Within rev-vdW-DF2//r2SCAN+rVV10, the etch step (*O)3SiF + HCl(g) → (*O)2SiClF + *OH (HCl breaking the Si-O back bond) on (101) face of low cristobalite (SiO2) bearing 4.9 F atoms per nm² (1.63 nm² cell) (remark: r2SCAN+rVV10 missed its lab check on barriers) is found to have an E_act (adsorbed reactants → TS) of 1.37 eV, a transition-state energy relative to the separated reactants of 1.19 eV, a reverse activation energy of 0.38 eV and an overall reaction barrier, taken as the greatest climb from any state to one after it of 1.37 eV.

The reaction SiH2CH3* + H* → SiH2* + CH4(g) (elimination from an adsorbed fragment; the group's CH3 leaves with the other site's H) at two neighbouring atoms of a step's edge (Si-SiH2CH3 and Si-H) on otherwise hydrogen-covered silicon (001)-(2×1) surface with SB steps in the nonrebonded configuration (4.73 nm² cell) was studied in HSE06-D3(BJ)//r2SCAN+rVV10 (remark: not checked against measurements), where its reaction barrier equals 2.85 eV.